[DFT (r2SCAN)] Zr4Pt2NiPd (P1): D(E) averaged from about 0.4 eV below to about 0.4 eV above E_F = 0.745 states/eV per atom
[DFT (r2SCAN)] InB3N4 (Cm): average volume per atom = 8.7 A^3/atom
[DFT-PBEsol] MgGe2O5 (P-1): static relative permittivity = 12.9
[MACE-MPA-0 (machine-learned potential)] CdHg2Te3 (P-3m1): ΔH_f = -0.13 eV per atom
[hybrid DFT (HSE06)] Ti6IrGa2 (P-62m): D(E) averaged from about 0.2 eV below to about 0.2 eV above E_F = 0.760 states/eV per atom
[SevenNet-0 (machine-learned potential)] Sr5SSe4 (Immm) (remark: without LO-TO splitting): highest optical phonon frequency at Γ = 208 cm⁻¹
[DFT-PBEsol] BaTaCoO6 (P312), parallel spins: maximum local spin moment = 1.232 μ_B
[r2SCAN+D3(BJ)] Ga5Al3Se5S3 (P3m1), under 3 GPa pressure: computed E_g (direct) = 1.917 eV
[DFT-PBEsol] ZnSnO3 (zinc metastannate) (R32): average volume per atom = 11.4 A^3/atom
[MACE-MPA-0 (machine-learned potential)] Ag2TaNbO6 (R3): bulk modulus B = 123 GPa
[PET-MAD-S 1.6 (machine-learned potential)] PbHgS2 (P4/mmm): average volume per atom = 24.1 A^3/atom
[MN15-L] CaAl2 (R-3m): computed VBM–CBM gap = 0.00 eV
[AM05] Ni2TlSe2 (I4/mmm) (remark: doubtful: it includes the strain energy of another functional's geometry): ΔH_f = -0.17 eV per atom
[hybrid DFT (HSE06)] KCrS2O8 (P-3) (remark: doubtful: it includes the strain energy of another functional's geometry): ΔH_f = -1.86 eV per atom [measured: KCrS2O8 (phase not stated): formation enthalpy -562 kcal/mol (298 K)]
[GW (G0W0 from HSE06)] Cd2Zn3Se5 (I-4m2): computed E_g (direct) = 2.241 eV
[DFT-PBEsol] Sr2CdO2I2 (C2/m) (remark: without LO-TO splitting): highest optical phonon frequency at Γ = 531 cm⁻¹